{"compound": "β-Ga2O3", "space_group": "C2/m", "system": "Hf on Ga's site next to a vacancy of Ga, charge -1, spin 1/2, on the Ga site with 4 O at a mean 1.84 Å and the Ga site with 4 O at a mean 1.84 Å, about Cs symmetry, nucleus: Ga with 4 O at 1.83 to 1.86 Å, 3.27 Å from the atom with the most spin, mean of 2 alike", "method": "HSE06", "remark": "this charge is never the stable one; the isotropic part lacks core polarization", "⁶⁹Ga isotropic hyperfine coupling [MHz]": -3.51, "axial hyperfine coupling constant b of ⁶⁹Ga (with A∥ = a + 2b) [MHz]": 0.40}
{"compound": "gallium nitride (GaN)", "system": "beryllium interstitial paired with substitutional manganese on the gallium site, charge +1, spin 5/2, about Cs symmetry, nucleus: Ga with 4 N at 1.91 to 1.96 Å, 3.18 Å from the atom with the most spin, mean of 2 alike", "method": "PBEsol on HSE06 geometries", "remark": "the isotropic part lacks core polarization", "⁶⁹Ga isotropic hyperfine coupling [MHz]": 12.2, "axial hyperfine coupling constant b of ⁶⁹Ga (with A∥ = a + 2b) [MHz]": 0.95}
{"compound": "gallium arsenide (GaAs)", "system": "substitutional zinc on the gallium site paired with gallium on the arsenic site, charge 0, spin 1/2, about Cs symmetry, nucleus: Ga with 3 As at 2.42 to 2.47 Å and 1 Ga at 2.50 Å, 2.5 Å from the atom with the most spin, mean of 2 alike", "method": "r2SCAN on HSE06 geometries", "remark": "probably depends on the cell's size; the isotropic part lacks core polarization; in a test radical the isotropic part was over 25% off the all-electron value", "⁶⁹Ga isotropic hyperfine coupling [MHz]": 146, "axial hyperfine coupling constant b of ⁶⁹Ga (with A∥ = a + 2b) [MHz]": 38.9}